Computed values

crystal & symmetry & case & experiment & functional & E$_{vac}$ − E$_{CBM}$ [eV] \\
\hline
trigonal manganese palladium oxide (MnPd$_{2}$O$_{6}$) & P$\bar{3}$1m & (0001) slab, terminated by 3 O over MnPd$_{2}$, from the bulk band edges & - & DFT-HSE06 & 6.35 \\
spurrite Ca$_{5}$Si$_{2}$O$_{8}$(CO$_{3}$) & - & (10$\bar{1}$) slab, terminated by 2 Ca over CaO$_{2}$, from the bulk band edges & - & DFT-r2SCAN & -0.34 \\
orthorhombic zinc palladium platinum oxide (ZnPdPt$_{2}$O$_{6}$) & Cmmm & (110) slab, terminated by half a layer of ZnPt over 2 O, from the bulk band edges & - & DFT-HSE06 & 3.52 \\
monoclinic Cd$_{2}$OS & Cm & (30$\bar{1}$) slab, terminated by OS (out of CdO$_{2}$S$_{2}$) over 2 Cd, from the bulk band edges & - & DFT-HSE06 & 5.34 \\
InSb(P2O7)2 & Pna21 & (001) surface, ending in O over O and O, from the bulk band edges & - & DFT-r2SCAN & 6.18 \\
monoclinic CuSiF$_{6}$·4H$_{2}$O & P2$_{1}$/c & (001) slab, terminated by FH$_{2}$ over FO, from the bulk band edges & - & r2SCAN+rVV10 & 4.54 \\
cubic CoSbS & P2$_{1}$3 & (100) slab, terminated by SbS over Co, from the bulk band edges & - & DFT-r2SCAN & 4.40 \\
monoclinic ordered Sr$_{0.5}$Ca$_{0.5}$O$_{2}$ & C2 & (100) slab, terminated by O over half a layer of O and SrCa, from the bulk band edges & - & DFT-HSE06 & 2.56 \\
ternary skutterudite Rh2Ge3Se3 & R-3 & (01-12) surface, ending in half a plane of Rh4Ge2Se2 over 2 Se, from the bulk band edges & - & DFT-r2SCAN & 3.97 \\
alpha'-Sr2SiO4 & Pnma & (100) surface, ending in half a plane of Sr2O2 over Sr, O, 2 O, Si, Si, 2 O, O, Sr and Sr2O2, from the bulk band edges & - & DFT-r2SCAN & -0.92 \\
monoclinic Ba$_{3}$Zn$_{6}$Si$_{4}$TeO$_{20}$ & C2/m & (100) slab, terminated by 2 O over O, from the bulk band edges & - & DFT-HSE06 & 3.55 \\
hexagonal SiO$_{2}$ & P6$_{2}$22 & (11$\bar{2}$2) slab, terminated by O over Si, from the bulk band edges & SiO2 (phase not stated): electron affinity = 0.9 eV & DFT-HSE06 & 2.44 \\
CuZnV2O7 & C2 & (001) surface, ending in Zn over O, from the bulk band edges & - & DFT-r2SCAN & 5.13 \\
monoclinic manganese titanium sulfide (MnTiS$_{4}$) & P2/m & (001) slab, terminated by 2 S over MnTi, from the bulk band edges & - & DFT-HSE06 & 5.62 \\
monoclinic indium vanadium oxide (In$_{2}$V$_{2}$O$_{7}$) & Cm & (110) slab, terminated by O over O and V, from the bulk band edges & - & DFT-HSE06 & 5.04 \\
thortveitite-type Zn$_{2}$P$_{2}$O$_{7}$ & - & (110) slab, terminated by 2 O over Zn, from the bulk band edges & - & DFT-HSE06 & 2.66 \\
SnV4O12 & C2 & (100) surface, ending in 2 O (out of 3 O) over O, O, V, V, O (out of 3 O) and O, from the bulk band edges & - & DFT-HSE06 & 6.24 \\
tetragonal silver bismuth fluoride (AgBiF$_{4}$) & I4$_{1}$/amd & (110) slab, terminated by 2 F over AgBi, from the bulk band edges & - & DFT-r2SCAN & 2.46 \\
cubic barium platinum hafnium oxide (Ba$_{2}$PtHfO$_{6}$) & Fm$\bar{3}$m & (110) slab, terminated by half a layer of O over Ba$_{2}$PtHfO$_{2}$, from the bulk band edges & - & DFT-HSE06 & 3.23 \\
monoclinic SO$_{3}$ & P2$_{1}$/c & (100) slab, terminated by 2 O over S, from the bulk band edges & - & DFT-HSE06 & 3.10 \\
BaSnSi3O9 & P-6c2 & (11-20) surface, ending in half a plane of Si2O4 over O, from the bulk band edges & - & DFT-HSE06 & 3.08 \\
monoclinic ordered CuGaTe$_{1.5}$S$_{0.5}$ & C2 & (20$\bar{1}$) slab, terminated by Cu over S, from the bulk band edges & - & r2SCAN+rVV10 & 4.14 \\
monoclinic gadolinium yttrium oxide (GdY$_{15}$O$_{24}$) & C2 & (001) slab, terminated by YO$_{3}$ over GdY, from the bulk band edges & - & DFT-r2SCAN & 0.48 \\
monoclinic magnesium beryllium sulfide (MgBe$_{2}$S$_{3}$) & Cc & (010) slab, terminated by MgBeS over S, from the bulk band edges & - & DFT-HSE06 & 2.55 \\